| Compound | Space group | Theory | Result |
|---|---|---|---|
| tetragonal Mn1 Pd9 Sb2 | P4/mmm | r2SCAN | Sb 5p electron count per atom (filled states) 3.0; occupied Sb 5p band center relative to the Fermi level -4.96 eV |
| CaPaCl6 | C2/m | r2SCAN+rVV10 | Pa 6d electron count per atom (filled states) 2.1; Pa 5f electron count per atom (filled states) 1.8; normalized first moment of the occupied Pa 5f projected density of states about the VBM -1.59 eV; Cl 3p electron count per atom (filled states) 5.4; normalized first moment of the occupied Cl 3p projected density of states about the VBM -4.04 eV |
| monoclinic O7 Rb6 Si2 | P2<sub>1</sub>/c | r2SCAN | Rb 4p electron count per atom (filled states) 5.9; normalized first moment of the occupied Rb 4p projected density of states about the VBM -9.98 eV; Si 3p electron count per atom (filled states) 1.0; normalized first moment of the occupied Si 3p projected density of states about the VBM -3.41 eV; O 2p electron count per atom (filled states) 5.3; normalized first moment of the occupied O 2p projected density of states about the VBM -1.74 eV |
| Sr2Ru2Ge2N | C2/m | r2SCAN | Ru 4d electron count per atom (filled states) 7.2; occupied Ru 4d band center relative to the Fermi level -2.93 eV; Ge 4s electron count per atom (filled states) 1.6; occupied Ge 4s band center relative to the Fermi level -8.86 eV; Ge 4p electron count per atom (filled states) 3.2; occupied Ge 4p band center relative to the Fermi level -2.89 eV |
| rhombohedral Ag3 Bi2 K2 Rb1 | R-3m | r2SCAN+rVV10 | Bi 6s electron count per atom (filled states) 1.8; normalized first moment of the occupied Bi 6s projected density of states about the VBM -10.05 eV; Bi 6p electron count per atom (filled states) 4.3; normalized first moment of the occupied Bi 6p projected density of states about the VBM -1.10 eV |
| monoclinic Ca3 Cu2 Sn3 | C2/m | r2SCAN | Cu 3d electron count per atom (filled states) 9.8; occupied Cu 3d band center relative to the Fermi level -3.47 eV; Sn 5s electron count per atom (filled states) 1.7; occupied Sn 5s band center relative to the Fermi level -7.44 eV; Sn 5p electron count per atom (filled states) 3.6; occupied Sn 5p band center relative to the Fermi level -2.43 eV |
| monoclinic B1 F2 K1 O1 | P2<sub>1</sub>/c | r2SCAN | K 3p electron count per atom (filled states) 6.0; normalized first moment of the occupied K 3p projected density of states about the VBM -10.73 eV; B 2p electron count per atom (filled states) 0.9; normalized first moment of the occupied B 2p projected density of states about the VBM -5.22 eV; O 2p electron count per atom (filled states) 5.0; normalized first moment of the occupied O 2p projected density of states about the VBM -2.18 eV |
| Hf5TiFe6 | Immm | r2SCAN | Hf 5d electron count per atom (filled states) 3.2; occupied Hf 5d band center relative to the Fermi level -2.41 eV; Ti 3d electron count per atom (filled states) 2.8; occupied Ti 3d band center relative to the Fermi level -1.96 eV; Fe 3d electron count per atom (filled states) 7.0; occupied Fe 3d band center relative to the Fermi level -1.63 eV |